At the RPBE at r2SCAN's lattice level, a Li interstitial complexed with Mg replacing Ga (Li(i)–Mg(Ga)) in zinc-blende gallium arsenide [F-43m] (charge 0, C2v symmetry, local vibrational mode: the 3rd highest of 6) shows a harmonic wavenumber (64-site cell, one k-point) of 381 cm-1.
At the r²SCAN level, tetragonal tantalum trialuminide (TaAl3) [I4/mmm] (D0_22, uniaxial-strain loading perpendicular to (100), no lateral relaxation) shows a distance between the Al-Al neighbours that the load stretches most (at 0% tensile strain) of 2.710 Å, a distance between the Al-Al neighbours that the load stretches most (at 1.2% tensile strain) of 2.727 Å, a distance between the Al-Al neighbours that the load stretches most (at 3% tensile strain) of 2.751 Å, a distance between the Al-Al neighbours that the load stretches most (at 6% tensile strain) of 2.793 Å, a distance between the Al-Al neighbours that the load stretches most (at 9% tensile strain) of 2.835 Å and a distance between the Al-Al neighbours that the load stretches most (at 12% tensile strain) of 2.878 Å.
At the ωB97M-V/SMD//B3LYP-D4 level, the aqueous cleavage of the Si-Sb bond of SiH2(OH)-SbH2 (a cluster model of antimony-doped silicon) by water (helped by H3PO4) (3 additional explicit water molecules, 1 M etchant, direct pathway without adduct formation) (remark: this method missed its lab check) shows a gas-phase electronic part of the Gibbs energy barrier at 25 °C of 1.4 kJ/mol, a continuum solvation part of the Gibbs energy barrier at 25 °C of 16.9 kJ/mol, a zero-point part of the Gibbs energy barrier at 25 °C of 3.0 kJ/mol, a thermal enthalpy part of the Gibbs energy barrier at 25 °C of -2.5 kJ/mol and an entropic (-TΔS) part of the Gibbs energy barrier at 25 °C of 57.1 kJ/mol.
According to BEEF-vdW on rescaled rev-vdW-DF2 geometries, inward diffusion of B at the ferromagnetic Ni(111) surface (2.1 B atoms per nm², from the lowest-energy adsorption site to the lowest-energy subsurface site at depth ≤ 2.15 Å) (remark: not checked against measurements) has an overall barrier (without zero-point energy) of 0.84 eV.
At the r2SCAN on r2SCAN+rVV10 geometries level, intact adsorbed Si(OEt)4 on a-Al2O3 (7.2 OH/nm²) (coverage 0.45 × 10¹⁴ cm⁻²) (remark: one small patch, and a learned potential made the glass; the surface is metastable, as it has a lower form) shows a shift of the vacuum level by the adsorbate (relative to the adsorbate-free surface) of -0.61 eV.
According to r²SCAN, an In atom (bonded to 5 O; 2.89 Å from the defect) at an O vacancy (charge +2; the missing O was bonded to 2 In, 1 Ga and 1 Zn; nearest metals In at 2.3 Å, Zn at 2.3 Å, In at 2.9 Å, Ga at 2.9 Å and Ga at 3.4 Å) in amorphous In-Ga-Zn oxide (In:Ga:Zn = 2:3:1) (remark: such values missed their lab check, which had only other elements; a learned potential made the glass) has a quadrupole coupling C_Q of ¹¹⁵In of 191 MHz and a field-gradient asymmetry η of 0.66.
At the DD-PBE0 on HSE06 geometries level, Zn replacing Al (Zn(Al)) in wurtzite aluminum nitride (charge 0, spin 1/2, about C3v symmetry, nucleus: Zn with 4 N at 1.97 to 2.23 Å, part of the defect, 2.23 Å from the atom with the most spin) (remark: the isotropic part lacks core polarization) shows an isotropic ⁶⁷Zn hyperfine coupling a of -49.3 MHz and an axial ⁶⁷Zn hyperfine coupling b (A∥ = a + 2b) of 8.73 MHz.
At the DD-PBE0 on r2SCAN geometries level, an extra Ge atom in organosilicate glass (SiCOH) with one methyl group to three Si (ground-state site in each structural model, averaged over models) (remark: not checked against measurements; the glass is a bond-switching model) shows a transition level above valence band (+2/+1) of 4.22 eV and a transition level above valence band (+1/0) of 4.41 eV.
According to DD-r2SCAN + one-dimensional multiphonon theory with HSE06 coupling, an O vacancy complexed with C replacing Si (V(O)–C(Si)) in low quartz (silica) (total magnetic moment 0 μB for q = 0 and 1 μB for q = -1, metastable configuration at q = 0) (remark: it has rearranged away from the named sites; such values missed their lab check badly, and real capture can be far faster) has a direct multiphonon capture cross-section at 300 K (electron capture at charge 0) of 7.7e-23 cm².
At the HSE06 on r2SCAN geometries level, an In atom (bonded to 5 O; to 6 O without the defect; 2.54 Å from the defect) at an O vacancy holding one H (charge +1; as H on metal; the missing O was bonded to 3 In; nearest metals In at 2.1 Å, In at 2.3 Å, In at 2.5 Å, Zn at 3.4 Å and In at 3.5 Å) in amorphous multicomponent oxide with In, Ga and Zn cations in a mole ratio of 5:1:6 (remark: such values missed their lab check, which had only other elements; a learned potential made the glass) shows a quadrupole coupling C_Q of ¹¹⁵In of 320 MHz.
According to optB88-vdW//rev-vdW-DF2, the decomposition of IrCl(CO)3* to IrCl(CO)2* + CO* on CH3CH(CH2)CH3-covered Al/Ir-terminated IrAl(110) at 2.0 CH3CH(CH2)CH3/nm² (slab cell with a surface area of 1.02 nm²) (remark: the same calculation in rev-vdW-DF2 missed its lab check on clean surfaces' barriers; the clean surface's value is doubtful; further bonds break past the saddle) has an energy of the transition state less that on the clean surface, both relative to the gas of -0.28 eV.
According to r²SCAN, a lattice Te atom given an initial recoil energy in antimony telluride (Sb2Te3) (tetradymite-type (R-3m), 3-fold Sb coordination of the PKA, 140 atoms, 0 K, r2SCAN+rVV10 lattice constants, PKA direction [0.93 -1 0.07 0.06] in four-index hexagonal notation, 19° from the nearest PKA→neighbour bond vector, passing 1.0 Å from the Sb atom 2.8 Å along its path, one run with E_PKA = 18.8 eV) (remark: not checked against measurements) has a potential energy over the perfect crystal's (at the trajectory's highest frame) of 11.28 eV.
According to ωB97M-V/SMD//B3LYP-D4, the aqueous cleavage of the Si-O bond of Si(CH=CH2)(CH3)2-OSiH3 (a cluster model of a silylated oxide or low-k film) by HF (plus 3 explicit H2O, etchant conc. 1 M, proceeding associatively) (remark: this method missed its lab check) has a Gibbs energy of the reactant complex relative to the separated reactants (25 °C) of 26.1 kJ/mol, a Gibbs energy of the first transition state relative to the separated reactants (Si-F forms and 2 H transfers, 25 °C) of 98.5 kJ/mol, a Gibbs energy of the intermediate relative to the separated reactants (adduct, 25 °C) of 95.5 kJ/mol and a Gibbs energy of the product complex relative to the separated reactants (25 °C) of 15.6 kJ/mol.
At the HSE06 on r2SCAN geometries level, an O atom (bonded to 4 Zn; 2.62 Å from the defect) at an O vacancy (charge +2; the missing O was bonded to 1 Ga and 3 Zn; nearest metals Ga at 2.1 Å, Zn at 2.3 Å, Zn at 2.4 Å, Zn at 2.5 Å and Zn at 3.2 Å) in a-GaZnO (Ga:Zn = 1:2) (remark: such values missed their lab check; a learned potential made the glass) shows a quadrupole coupling C_Q of ¹⁷O of -1.72 MHz.
At the CCSD(T)//ωB97X-D3(BJ) level, the metathesis reaction Ta(CH3)4Cl + Al(CH3)3 → Ta(CH3)5 + Al(CH3)2Cl in the gas phase (remark: not checked against measurements) shows a reaction enthalpy at 298 K of 14.2 kJ/mol.
At the PW6B95-D3(BJ)//ωB97X-D3(BJ) level, the HfF3 + GeH3F abstraction channel of the gas-phase HfF4 + GeH3 reaction (remark: the same calculation in ωB97M-V missed its lab check on activation energies; the saddle lies below the separated products; strong spin-orbit coupling is left out) shows an activation enthalpy at 298 K (from separated reactants, doublet path) of 82.4 kJ/mol.